| crystal | symmetry | case | theory | remark | result |
|---|---|---|---|---|---|
| MoC | P-6m2 | Pd impurity, element-rich limits at μ_i = μ_i(pure element) or where a vacancy formation energy reaches zero, other compounds neglected | DFT-r2SCAN | this method missed its lab check | Q (V_Mo mechanism, equilibrium, Mo-rich, from the most stable site) 8.37 eV; equilibrium activation energy for diffusion by the Mo vacancy mechanism, relative to its most stable site (C-rich limit) 7.95 eV |
| Mo3Al | Pm-3n | Pt impurity, element-rich limits at μ_i = μ_i(pure element) or where a vacancy formation energy reaches zero, other compounds neglected | DFT-r2SCAN | this method missed its lab check; this route is in doubt | Q (V_Mo mechanism, equilibrium, Mo-rich, from the most stable site) 6.46 eV; equilibrium activation energy for diffusion by the Mo vacancy mechanism, relative to its most stable site (Al-rich limit) 5.50 eV |